Computed values

Within harmonic transition-state theory on r2SCAN+rVV10//rev-vdW-DF2, bond scission in MoBr4* yielding MoBr3* + Br* on hexagonal MoSi2(10-11) terminated by Si atoms (remark: the same calculation in rev-vdW-DF2 missed its lab check on barriers; the surface itself rearranges; it probably has a faster way to split) is found to have a log10 of the forward rate constant in s⁻¹ (200 °C) of 11.2, a log10 of the forward rate constant in s⁻¹ (300 °C) of 11.4, a log10 of the forward rate constant in s⁻¹ (400 °C) of 11.6, a log10 of the backward rate constant in s⁻¹ (300 °C, per site at unit coverages) of 6.2 and a log10 of the reaction probability per collision from the gas (300 °C) of 0.0.

Within harmonic transition-state theory on r2SCAN+rVV10//rev-vdW-DF2, the reaction Ir(cod)(Cp)* → Ir(cyclo[CCHCHCHCH])(cod)* + H* on Ir(111) precovered with 5.6 CO per nm² (1.61 nm² cell, cod: 1,5-cyclooctadiene) (remark: the same calculation in rev-vdW-DF2 missed its lab check on clean surfaces' barriers; the barrier may be too low, as DFT didn't follow the whole path; any barrier to entering the layer is left out; may be too fast, as any rise to the separated fragments isn't counted) is found to have a log10 of the reaction probability per collision from the gas (300 °C, if the layer doesn't block it) of 0.0.

Within optB86b-vdW on r2SCAN geometries, lanthanum diffusing by the vacancy mechanism in Ta2AlC (tantalum aluminum carbide) in P63/mmc (replacing aluminum, with an aluminum-site vacancy as its partner) (remark: not checked against measurements; an upper bound; activation energies built on it missed their lab check) is found to have a migration barrier (within the (001) plane) of 1.07 eV and a top of the highest hop in which the guest moves (above the lowest guest-vacancy pair) of 0.25 eV.

Within r2SCAN-D4//ωB97X-D3(BJ), the gas-phase dissociative ionization e⁻ + YCl3(thf) → YCl3 + THF⁺ + 2 e⁻ (thf: tetrahydrofuran) (remark: not checked against measurements) is found to have a thermochemical threshold energy at 0 K of 10.47 eV.

Within DFT (r2SCAN), Ca on Hf's site next to Ta on Hf's site in monoclinic HfO2 in P21/c (charge -1) is found to have a Bader charge of O (mean over 2 atoms 3.2 Å from the defect's centre) of -1.35 e, a Bader charge of O (one atom 3.4 Å from the defect's centre) of -1.34 e, a Bader charge of O (one atom 3.5 Å from the defect's centre) of -1.34 e, a Bader charge of Hf (one atom 3.6 Å from the defect's centre) of 2.62 e, a Bader charge of O (one atom 3.8 Å from the defect's centre) of -1.34 e and a Bader charge of O (one atom 3.9 Å from the defect's centre) of -1.35 e.

An O atom (bonded to 3 In and 1 Zn at 2.13 to 2.23 Å) in amorphous oxide with a metal composition of In:Ga:Zn = 2:3:1 (sample 5, generated by quenching, no defect introduced) was studied in LAK on r2SCAN geometries (remark: such values missed their lab check; a learned potential made the glass), where its quadrupole coupling C_Q of ¹⁷O equals 2.45 MHz.

an intermediate of the gas-phase oxidative addition Ru(dmbd)(CO)2 + PH3 → RuH(dmbd)(PH2)(CO)2 (singlet, with both the old and the new bonds; dmbd: 2,3-dimethylbutadiene) was studied in ωB97X-D3(BJ), where its entropy at 298 K and 1 bar relative to the separated reactants equals -161.0 J/(mol K) and its total Hirshfeld charge on the first reactant's atoms equals 0.03 e.

the metathesis reaction Mo(CH2CHCH2)4 + SiH2Cl2 → Mo(CH2CHCH2)3Cl + SiH2ClCH2CHCH2 in the gas phase was studied in ωB97M-V//ωB97X-D3(BJ) (remark: not checked against measurements), where its reaction enthalpy at 298 K equals 19.9 kJ/mol, its Gibbs energy of reaction at 100 °C and 1 bar equals -4.2 kJ/mol, its Gibbs energy of reaction at 200 °C and 1 bar equals -9.6 kJ/mol, its Gibbs energy of reaction at 300 °C and 1 bar equals -14.9 kJ/mol and its Gibbs energy of reaction at 400 °C and 1 bar equals -20.0 kJ/mol.

Within DFT (r2SCAN), an O atom (bonded to 2 In and 2 Ga; 3.44 Å from the defect) at an O vacancy (charge 0; the missing O was bonded to 2 In and 2 Ga; nearest metals In at 1.7 Å, Ga at 1.7 Å, In at 2.1 Å, Ga at 2.9 Å and Ga at 3.6 Å) in a-In-Ga-O (cation ratio In:Ga = 2:1) (remark: such values missed their lab check; a learned potential made the glass; includes a lasting rearrangement of the glass) is found to have a quadrupole coupling C_Q of ¹⁷O of -3.44 MHz and a field-gradient asymmetry η of 0.37.

aqueous-phase HO2⁻ oxidation of the Si-H bond, with SiH(NH2)2-H as a cluster model of hydrogen-rich nitride or polysilazane (3 extra explicit H2O, [etchant] = 1 M, multistep oxidation pathway) was studied in ωB97M-V/C-PCM//B3LYP-D4 (remark: this method missed its lab check), where its Gibbs energy of the third intermediate relative to the separated reactants (adduct, 25 °C) equals -11.3 kJ/mol and its Gibbs energy of the product complex relative to the separated reactants (25 °C) equals -436.1 kJ/mol.

Within RPBE on r2SCAN+rVV10 geometries, a shorted capacitor of wurtzite Zn0.67Mg0.33O (0001) between Hf-ended HfN(111) electrodes (8 cation planes thick, ordered alloy with zigzag chains of the rarer cation, rock-salt HfN strained to fit the film, single domain) (remark: not checked against measurements; an interface reacted; carriers spilled into the film in r2SCAN+rVV10, so barriers and fields reflect a pinned band edge, not the interface) is found to have an out-of-plane electric field in the film (negative if it opposes the polarization) of -4.4 MV/cm.

Within LC-ωPBE-D3(BJ)/SMD//B3LYP-D4 with no outer waters, the complex-formation equilibrium Y(C6H4O2)(H2O)7⁺ + C6H4O2²⁻ = Y(C6H4O2)2(H2O)4⁻ + 3 H2O in aqueous medium (ligand, in any protonation state: catecholate) (remark: the same calculation in ωB97M-V/SMD missed its lab check; the method's mean absolute error on like measurements is 10.4 log units) is found to have a log10 of the binding constant at 25 °C of 23.3.

Within r2SCAN+rVV10, Re_3 cluster on the clean AlN(10-10) surface (most stable three-dimensional or standing geometry) is found to have a shortest Re-Re distance within the cluster of 2.29 Å, a shortest distance to a surface N atom of 2.08 Å, a net Bader charge on the cluster of -0.30 e, a net Hirshfeld spin moment on the cluster of 0.8 μB and an adhesion energy against the free cluster frozen in this shape (positive if bound) of 7.12 eV.

Within r2SCAN+rVV10, an N atom (bonded to 2 C and Hf, and to Zn of the surface; one of 2 alike) of intact adsorbed Hf(NMe2)4 on hydroxylated wurtzite ZnO(0001), with 5.6 bridging OH per nm² (coverage 0.92 per nm²) (remark: the slab has an unscreened polarization field; a bond of the surface opens) is found to have a bond length N-C of 1.46 Å, a bond length N-Hf of 2.23 Å, a bond length N-Zn (to the surface) of 2.07 Å and a height above the adsorbate-free surface's top heavy atom of 0.9 Å.

a single tungsten adatom on Ru(0001) whose surface layer is a quarter Zr was studied in DFT (PBEsol) (remark: not checked against measurements; the added element's arrangement is assumed), where its hopping diffusion barrier in the easiest direction equals 2.424 eV.

One impact of a neutral 25 eV Br atom on restructured amorphous Si3N4 with fluorine and NH (perpendicular incidence, target point 0.1 Å from the highest Si, line 0.69 Å from F lying 0.6 Å above the top and 0.10 Å from Si lying 0.8 Å below the top, substrate at 0 K, snapshot at the projectile's force maximum) was studied in PBEsol on r2SCAN geometries (remark: not checked against measurements; one trajectory, not a mean; a learned potential made the glass), where its potential energy (relative to the slab at rest and the projectile far away) equals 4.58 eV.

An O atom (bonded to 2 In and 1 Ga at 1.88 to 2.20 Å) in amorphous oxide with a metal composition of In:Ga:Zn = 2:1:2 (sample 6, generated by quenching, no defect introduced) was studied in r2SCAN with semicore states (remark: such values missed their lab check; a learned potential made the glass), where its quadrupole coupling C_Q of ¹⁷O equals 4.10 MHz.

Within r2SCAN ΔSCF on HSE06 geometries, a C atom (bonded to 4 Si at 1.85 to 2.15 Å; 3.0 Å from the defect's centre; 3.8 Å into the 4H-SiC from the interface) at a C vacancy (charge -2; 6.9 Å into the 4H-SiC from the interface) in a stack of heterostructure of SiO2 on 4H-SiC with (11-20) substrate orientation (remark: atoms' shifts narrowly missed their lab check; one small model of the interface) is found to have a core-level C 1s binding-energy shift (relative to the same atom without the defect) of -1.48 eV.

A W_Ga center in alpha-gallium oxide (N_defect = 1e20 cm^-3, charge state +3, free-carrier scattering omitted) was studied in HSE06 (partly with r2SCAN force constants) + T-matrix and Boltzmann transport (remark: the same calculation in r2SCAN missed its lab check on dopants that give free carriers; the defect's scattering is probably a little low), where its mean phonon-defect scattering rate (1.5 THz) equals 6.8 ns⁻¹, its mean phonon-defect scattering rate (2 THz) equals 40 ns⁻¹, its mean phonon-defect scattering rate (3 THz) equals 200 ns⁻¹, its mean phonon-defect scattering rate (4 THz) equals 130 ns⁻¹, its mean phonon-defect scattering rate (6 THz) equals 150 ns⁻¹ and its mean phonon-defect scattering rate (8 THz) equals 160 ns⁻¹.

Bi on Ge's site next to a vacancy of Ge in diamond-cubic Ge in Fd-3m (at the measured lattice, charge -2, spin 1/2, about Cs symmetry, nucleus: Ge with 3 Ge at 2.47 to 2.52 Å, with the most spin, mean of 2 alike) was studied in r2SCAN on HSE06 geometries (remark: probably depends on the cell's size; sensitive to the k-mesh), where its net spin on the atom (in its Voronoi cell) equals 0.145 electrons.

Within transition-state theory on rev-vdW-DF2 on r2SCAN+rVV10 geometries, one F atom on freestanding h-BN monolayer with a V_B defect having its 3 rim sites occupied by substitutional O (remark: not checked against measurements; bonds of the sheet break open; rough, by a factor of ten or more; no tunnelling) is found to have a log10 of the rate of crossing the barrier through the sheet in s⁻¹ (from where it lands, 25 °C) of -19.7 and a log10 of the rate of crossing the barrier through the sheet in s⁻¹ (from where it lands, 400 °C) of -1.7.

Within B2GP-PLYP-D3(BJ)//ωB97X-D3(BJ), the gas-phase dissociative ionization e⁻ + YCl2(NEt2) → YCl(NEt2) + Cl⁺ + 2 e⁻ (remark: not checked against measurements) is found to have a thermochemical threshold energy at 0 K of 18.29 eV.

An O atom (bonded to 2 Ga and 1 Zn; to 3 Ga and 1 Zn without the defect; 1.94 Å from the defect) at an O vacancy (charge +2; the missing O was bonded to 2 Ga and 1 Zn; nearest metals Zn at 1.7 Å, Ga at 2.2 Å, Ga at 2.6 Å, Ga at 3.1 Å and Zn at 3.1 Å) in amorphous Ga-Zn oxide (Ga:Zn = 2:1) was studied in HSE06 on r2SCAN geometries (remark: such values missed their lab check; a learned potential made the glass; includes a lasting rearrangement of the glass), where its quadrupole coupling C_Q of ¹⁷O equals 4.67 MHz.

Si DB with Si_2O backbonding near the HfO2/Si(001) interface (0.6 Å into the Si from interface 2, the lower (001) face of Si against HfO2, total charge -1, reaction: Si-H → H in one of that atom's back bonds) was studied in HISS + transition-state theory with a kT/h prefactor (remark: one path at one site in one model; a carrier stays in the bands, so the reacting atoms have another charge; the same calculation in HSE06 missed its lab check), where its log10 of the zero-point-corrected forward rate per second (at 125 °C) equals -15.3 and its log10 of the zero-point-corrected forward rate per second (at 400 °C) equals -3.5.